First-principles data

Pt₂Si₃ [P6₃/mmc], Rh replacing Si (Rh_Si) (6-fold site), Rh doping level: 4.17% by HSE => density of states within about 0.4 eV of the Fermi energy 0.237 states/eV per atom